According to r2SCAN+rVV10, a neutral Te vacancy in LiBiTe2 (space group R-3m) (Te-rich) has a formation enthalpy of 1.9 eV.

At the r²SCAN level, the point defect V_Bi^{0} in orthorhombic BiZnAgY5 (space group #69) (Bi-rich) shows a formation enthalpy of 3.9 eV.

According to r²SCAN, a neutral Zn vacancy in K3Li4Ba4Zn4GaF24 (space group R3m) (Zn-rich) has a formation enthalpy of 1.5 eV.

At the r²SCAN level, the point defect V_O^{0} in monoclinic Hf3GeNbO18As3 (space group #8) (O-rich) shows a formation enthalpy of 2.2 eV.

According to r2SCAN+rVV10, the point defect V_Se^{0} in orthorhombic PtLa4Se3 (space group #65) (Se-rich) has a formation enthalpy of 5.2 eV.

According to r²SCAN, the point defect V_In^{0} in triclinic In6Pt6Ni4Zr10Sb3Te (space group #1) (In-rich) has a formation enthalpy of 3.5 eV.

According to r²SCAN, a neutral Pt vacancy in Fe2P-type Pt2Ge (space group P-62m) (Pt-rich) has a formation enthalpy of 0.2 eV.

At the r²SCAN level, the point defect V_N^{0} in tetragonal In3Zn2Pt4Ni7N2 (space group #123) (N-rich) shows a formation enthalpy of 0.4 eV.

At the r²SCAN level, the point defect V_O^{0} in monoclinic NiMgPr2O6 (space group #14) (O-rich) shows a formation enthalpy of 3.2 eV.

According to r²SCAN, the point defect V_Cd^{0} in rhombohedral SnCdSe2 (space group #166) (Cd-rich) has a formation enthalpy of 0.9 eV.

According to r²SCAN, the point defect V_N^{0} in rhombohedral Al12C3N8 (space group #160) (N-rich) has a formation enthalpy of 4.5 eV.

At the r²SCAN level, the point defect V_O^{0} in calcite-type InBO3 (space group #167) (O-rich) shows a formation enthalpy of 5.9 eV.

According to r2SCAN+rVV10, the point defect V_O^{0} in garnet-type Fe3Na3Te2O12 (O-rich) has a formation enthalpy of 3.4 eV.

According to r²SCAN, the point defect V_O^{0} in rhombohedral CeIn7B8O24 (space group #148) (O-rich) has a formation enthalpy of 5.4 eV.

At the HSE level, the point defect V_O^{0} in trigonal ordered Mg0.125Zn0.875O (space group #156) (O-rich) shows a formation enthalpy of 4.1 eV.

According to r²SCAN, the point defect V_Ni^{0} in tetragonal Ni17Ti6Si7 (space group #107) (Ni-rich) has a formation enthalpy of -0.1 eV.